Calculated properties

With r2SCAN-D4/SMD//B3LYP-D4 with no outer waters, we obtain for the aqueous conversion of [Hg(C2H3N3)(H2O)5]²⁺ (octahedral, singlet, ligand bound by 1 ring N, protonated at ring N) to [Hg(C2H3N3)(H2O)3]²⁺ (tetrahedral, singlet, ligand bound by 1 ring N, protonated at ring N) (balanced by liquid water; ligand, in any protonation state: 1,2,4-triazole) (remark: not checked against measurements) a ΔG⦵ at 25 °C of 4.9 kJ/mol.

With r2SCAN-D4/SMD//B3LYP-D4 with no outer waters, we obtain for the aqueous conversion of [Pb(HO2)(OH)(H2O)2] (distorted seesaw, singlet, ligand bound by 1 O, protonated at O) to [Pb(HO2)(OH)(H2O)] (trigonal pyramidal, singlet, ligand bound by 1 O, protonated at O) (balanced by liquid water; ligand, in any protonation state: peroxide) (remark: not checked against measurements) a ΔG⦵ at 25 °C of -5.8 kJ/mol.

Calculations on the aqueous conversion of [Zr(NH2O)(OH)3(H2O)2] (distorted pentagonal bipyramidal, singlet, ligand bound by 1 O on N and 1 amine N) to [Zr(NH2OH)(OH)4(H2O)] (octahedral, singlet, ligand bound by 1 O on N, protonated at amine N) (balanced by liquid water; ligand, in any protonation state: hydroxylamine) with r2SCAN-D4/SMD//B3LYP-D4 with no outer waters (remark: not checked against measurements) yield a ΔG⦵ at 25 °C of -4.6 kJ/mol.

Calculations on the conversion of singlet octahedral [HfF2(OH)3(H2O)]⁻ to singlet trigonal bipyramidal [HfF2(OH)3]⁻ in aqueous solution (H₂O(l) used to balance the equation) with LC-ωPBE-D3(BJ)/SMD//B3LYP-D4 with no outer waters (remark: not checked against measurements) yield a ΔG⦵ at 25 °C of 5.8 kJ/mol.

Calculations on the aqueous conversion of [Zn(H2P2O7)(H2O)4] (octahedral, singlet, ligand bound by 2 phosphoryl O, protonated at phosphoryl O ×2) to [Zn(H2P2O7)(H2O)5] (octahedral, singlet, ligand bound by 1 phosphoryl O, protonated at phosphoryl O ×2) (balanced by liquid water; ligand, in any protonation state: pyrophosphate) with LC-ωPBE-D3(BJ)/SMD//B3LYP-D4 with no outer waters (remark: not checked against measurements) yield a ΔG⦵ at 25 °C of 12.7 kJ/mol.

With r2SCAN-D4/SMD//B3LYP-D4 with no outer waters, we obtain for the aqueous conversion of [Ce(C3H2O4)(H2O)8]⁺ (tricapped trigonal prismatic, doublet, ligand bound by 1 carboxyl O) to [Ce(C3H2O4)(H2O)7]⁺ (square antiprismatic, doublet, ligand bound by 1 carboxyl O) (balanced by liquid water; ligand, in any protonation state: malonate) (remark: not checked against measurements; Ce's f orbital was held fixed, which can move it by several kJ/mol) a ΔG⦵ at 25 °C of 6.5 kJ/mol.

Calculations on the aqueous conversion of [CeBr(H2O)8]²⁺ (tricapped trigonal prismatic, doublet) to [CeBr(H2O)6]²⁺ (pentagonal bipyramidal, doublet) (H₂O(l) used to balance the equation) with ωB97M-V/SMD//B3LYP-D4 with no outer waters (remark: not checked against measurements) yield a ΔG⦵ at 25 °C of 19.7 kJ/mol.

With ωB97M-V/SMD//B3LYP-D4 with no outer waters, we obtain for the aqueous conversion of [Ce(NO3)(OH)(H2O)6]⁺ (distorted tricapped trigonal prismatic, doublet, ligand bound by 2 O) to [Ce(NO3)(OH)(H2O)4]⁺ (pentagonal bipyramidal, doublet, ligand bound by 2 O) (balanced by liquid water; ligand, in any protonation state: nitrate) (remark: not checked against measurements) a ΔG⦵ at 25 °C of 10.5 kJ/mol.

With r2SCAN-D4/SMD//B3LYP-D4 with no outer waters, we obtain for the aqueous conversion of [Fe(C3H2O4)2(H2O)2]⁻ (octahedral, sextet, ligand bound by 4 carboxyl O) to [Fe(C3H2O4)2(H2O)]⁻ (trigonal bipyramidal, sextet, ligand bound by 4 carboxyl O) (balanced by liquid water; ligand, in any protonation state: malonate) (remark: not checked against measurements) a ΔG⦵ at 25 °C of 14.9 kJ/mol.

With ωB97M-V/SMD//B3LYP-D4 with no outer waters, we obtain for the aqueous conversion of [Zn(HO2)3(H2O)2]⁻ (trigonal bipyramidal, singlet, ligand bound by 3 O, protonated at O ×3) to [Zn(HO2)(H2O2)2(OH)2]⁻ (trigonal bipyramidal, singlet, ligand bound by 1 O and 2 OH, protonated at O ×3 and coordinated O ×2) (balanced by liquid water; ligand, in any protonation state: peroxide) (remark: not checked against measurements) a ΔG⦵ at 25 °C of -3.3 kJ/mol.

With PBE0-D3(BJ)/SMD//B3LYP-D4 with no outer waters, we obtain for the aqueous conversion of [Sr(C4H4O6)(H2O)7] (capped square antiprismatic, singlet, ligand bound by 2 carboxyl O, protonated at alcohol O ×2) to [Sr(C4H4O6)(H2O)6] (dodecahedral, singlet, ligand bound by 2 carboxyl O, protonated at alcohol O ×2) (balanced by liquid water; ligand, in any protonation state: L-tartrate) (remark: not checked against measurements) a ΔG⦵ at 25 °C of -13.4 kJ/mol.

Calculations on the aqueous conversion of [Ga(C3H2O4)(OH)(H2O)3] (octahedral, singlet, ligand bound by 2 carboxyl O) to [Ga(C3H2O4)(OH)(H2O)2] (trigonal bipyramidal, singlet, ligand bound by 2 carboxyl O) (balanced by liquid water; ligand, in any protonation state: malonate) with LC-ωPBE-D3(BJ)/SMD//B3LYP-D4 with no outer waters (remark: not checked against measurements) yield a ΔG⦵ at 25 °C of -0.9 kJ/mol.

With LC-ωPBE-D3(BJ)/SMD//B3LYP-D4 with no outer waters, we obtain for the aqueous conversion of [MoO2F3(H2O)]⁻ (distorted octahedral, singlet) to [MoO2F3]⁻ (trigonal bipyramidal, singlet) (balanced by liquid water) (remark: not checked against measurements) a ΔG⦵ at 25 °C of -9.7 kJ/mol.

Calculations on the aqueous conversion of [SnCl(H2O)3]⁺ (seesaw, singlet) to [SnCl(H2O)2]⁺ (trigonal pyramidal, singlet) (balanced by liquid water) with LC-ωPBE-D3(BJ)/SMD//B3LYP-D4 with no outer waters (remark: not checked against measurements) yield a ΔG⦵ at 25 °C of 2.5 kJ/mol.

With LC-ωPBE-D3(BJ)/SMD//B3LYP-D4 with no outer waters, we obtain for the aqueous conversion of [Cu(C3H3NS)(H2O)5]²⁺ (octahedral, doublet, ligand bound by 1 ring N) to [Cu(C3H3NS)(H2O)4]²⁺ (square pyramidal, doublet, ligand bound by 1 ring N) (balanced by liquid water; ligand, in any protonation state: thiazole) (remark: not checked against measurements) a ΔG⦵ at 25 °C of -4.7 kJ/mol.

Calculations on the aqueous conversion of [NbOF3(H2O)2] (distorted octahedral, singlet) to [NbOF3(H2O)3] (pentagonal bipyramidal, singlet) (H₂O(l) used to balance the equation) with LC-ωPBE-D3(BJ)/SMD//B3LYP-D4 with no outer waters (remark: not checked against measurements) yield a ΔG⦵ at 25 °C of 33.1 kJ/mol.